DFT results

Crystal & Space group & Case & Theory & Remark & Result \\
\hline
aqueous-phase scission of the gallium–oxygen bond in Ga(OH)F(H$_2$O)-OGa(OH)$_2$(H$_2$O) (a molecular model for Ga$_2$O$_3$) by H$_2$O$_2$ (whose oxygen–oxygen bond stays intact) & - & microsolvated by 3 extra waters, 1 mol/L etchant, metal binds the entering ligand first & ωB97M-V/SMD//B3LYP-D4 & this method missed its lab check; includes the metal's uptake of water; the metal may hold too few waters; forms with a further bridge, which can be much lower, were left out & electronic energy of the first transition state (Ga-O bond formation) relative to the separated reactants -79.2 kJ/mol; relative electronic energy of IM1 with the bond uncleaved and a new non-water group on the metal center (separated reactants as zero) -87.9 kJ/mol; E$_{el}$(TS2, 2 H transfers) − E$_{el}$(separated reactants) -59.3 kJ/mol; ΔE$_{el}$ of INT2 vs. separated reactants (scissile bond intact, new non-aqua ligand on the metal) -93.2 kJ/mol; relative electronic energy of TS3 (Ga–O scission with H transfer, separated reactants = 0) -55.1 kJ/mol \\
elementary step cyclo[CH$_2$CH$_2$CH$_2$CH$_2$CHCH]* → cyclo[CH$_2$CH$_2$CH$_2$CHCHCH]* + H* on the Pt(111) surface & - & - & harmonic transition-state theory on rev-vdW-DF2 & this method missed its lab check on barriers & decadic logarithm of the forward rate coefficient in s⁻¹ at 200 °C 7.9; decadic logarithm of the forward rate coefficient in s⁻¹ at 300 °C 8.7; decadic logarithm of the forward rate coefficient in s⁻¹ at 400 °C 9.3; common logarithm of the rate constant of the back reaction in s⁻¹ per site, at 300 °C and unit coverages 4.7; log10 of the reactive sticking coefficient at 300 °C 0.0 \\
the gas-phase dissociation Ni(vtms)(CO)3 → Ni(CO)3 + SiMe3(vinyl) & - & vtms: vinyltrimethylsilane & PBE0-D3(BJ)//ωB97X-D3(BJ) & not checked against measurements & bond dissociation energy (BDE) at 0 K 0.80 eV \\
Cl diffusion along the Σ3 (111)[1-10] symmetric tilt grain boundary in fcc Rh & - & - & r2SCAN & this method missed its lab check & E$_m$ of the substitutional Cl–Rh vacancy pair along [1$\bar{1}$0] 2.00 eV; E$_m$ of the substitutional Cl–Rh vacancy pair along [11$\bar{2}$] 2.00 eV; energy barrier for Cl interstitial or interstitialcy migration along [1$\bar{1}$0] 1.27 eV; energy barrier for Cl interstitial or interstitialcy migration along [11$\bar{2}$] 1.27 eV \\
Mn_4 cluster on the clean GaAs(110) surface & - & unreacted adsorbed state & HSE06+D3(BJ)//r2SCAN+rVV10 & the same calculation in r2SCAN+rVV10 missed its lab check; an atom lies within the surface; may include a change of the surface itself; rests on an intact structure that is metastable against reacting with the surface; its magnetic state differs between methods; the flat form isn't level & energy change on going from the flat-lying to the heaped or upright form -0.27 eV \\
the product complex of the gas-phase ligand exchange PtF6 + In(CH3)3 → Pt(CH3)F5 + In(CH3)2F & - & triplet & PBE0-D3(BJ)//ωB97X-D3(BJ) & not checked against measurements; strong spin-orbit coupling is left out & 298 K enthalpy referenced to the isolated reactants -508.5 kJ/mol \\
pristine monoclinic HfO$_2$(001) & - & surface Hf atom (bonded to 5 O, and to Cl of the adsorbate; 0.9 Å below the adsorbate-free surface's top heavy atom) beside intact adsorbed Si2Cl6, surface coverage 0.95 nm⁻² & PBEsol ΔSCF on r2SCAN+rVV10 geometries & its lab check passed, but had no case like this; the surface is metastable, as it has a lower form; its calibration, in a metal, may not carry over; at best metastable, as a reacted form is lower; less sure for a transition metal in a compound & Hf 4f7/2 core ionization energy (relative to the vacuum level of the surface with no adsorbate, calibrated using one experimental peak) 21.90 eV \\
pristine β-Ga$_2$O$_3$(010) & - & surface Ga atom (bonded to 4 O; level with the adsorbate-free surface's top heavy atom; one of 2 alike) beside intact adsorbed acetic acid, surface coverage 0.73 nm⁻² & r2SCAN+rVV10 & the surface is metastable, as it has a lower form; at best metastable, as a reacted form is lower; a bond of the surface opens & smallest bond length d(Ga–O) 1.76 angstrom; maximum Ga–O bond length 1.94 angstrom \\
fluorinated (10$\bar{1}$0) facet of wurtzite-phase ZnO carrying 11.9 F per square nanometre & - & ligand transfer F* + Ga(CH3)3 → CH3* + GaF(CH3)2, which hands CH3 to a top Zn atom (originally bonded to 4 F and 1 O), simulation cell with a 1.34 nm² cross-section parallel to the surface & r2SCAN+rVV10 & not checked against measurements; the surface is metastable, as it has a lower form & energy of the lowest-energy bound state located relative to the separated reactants -1.62 eV; E(separated products) − E(most strongly bound state found) 1.85 eV \\
Cu(100) surface carrying 1.0 adsorbed fluorine atoms per nm², with no termination before adsorption & - & reaction F(g) → F(surface), simulation cell with a 1.01 nm² cross-section parallel to the surface & RPBE//r2SCAN+rVV10 & r2SCAN+rVV10 missed its lab check & mean reaction energy between zero coverage and this coverage -3.65 eV \\
H$_2$O* + I* → HI* + OH* reaction on the θ phase of CuAl$_2$, (101) surface, Al/Cu-terminated & - & - & optB88-vdW//rev-vdW-DF2 & not checked against measurements & energy of reaction with all species adsorbed separately 0.71 eV \\
Si(111) with an overlayer of Si$_3$N$_4$ & - & Si atom (bonded to 4 N at 1.66 to 1.82 Å; 2.3 Å from the defect's centre; 4.6 Å into the amorphous Si3N4 from the interface) at interstitial H (charge +1; 3.3 Å into the amorphous Si3N4 from the interface) in a stack & HSE06 ΔSCF & atoms' shifts narrowly missed their lab check; one small model of the interface; the frozen core made Si's shifts 12% too large in test molecules & Si 2p core-level shift relative to the same atom in the defect-free structure 1.13 eV \\
aqueous cleavage of the Si-O bond of Si-OH at a corner of the cube Si8O12, whose other corners bear H (a cluster model of SiO2) by HF & - & associative attack at 1 molar etchant, with 3 more water molecules included explicitly & r2SCAN-D4/SMD//B3LYP-D4 & this method missed its lab check; in ωB97M-V/SMD it lies below a neighboring minimum, so is no barrier from that side & ΔG(TS3, Si–O cleavage) vs. separated reactants at 25 °C 46.3 kJ/mol \\
a-In-Ga-O (cation ratio In:Ga = 3:1) & - & O atom (bonded to 3 In and 1 Ga at 2.12 to 2.21 Å), pristine structure from quench run 6 & r2SCAN & such values missed their lab check; a learned potential made the glass & ¹⁷O quadrupolar coupling constant C_Q -3.43 MHz; asymmetry parameter of the nuclear quadrupole interaction 0.46 \\
ZnInGaO$_4$ (indium gallium zinc oxide) & R3m & interstitial cobalt & r2SCAN & the guest may have taken a host atom's site; this charge state isn't settled & nearest-neighbour Co–O distance, charge state +4 1.79 angstrom \\
(0001)-oriented α-quartz SiO$_2$ with 2 Cl in place of each of 2.8 O atoms per nm² of its originally bare, siloxane-bridged surface & - & reaction O(surface) + 2 HCl(g) → 2 Cl(surface) + H2O(g), simulation cell with a 1.44 nm² cross-section parallel to the surface & HSE06//r2SCAN+rVV10 & not checked against measurements; a rebuilt layer, which a real surface needn't reach & mean reaction energy between zero coverage and this coverage -0.21 eV; ΔE$_r$ averaged over the coverage interval starting at 1.4 nm⁻² and ending at this coverage -0.53 eV \\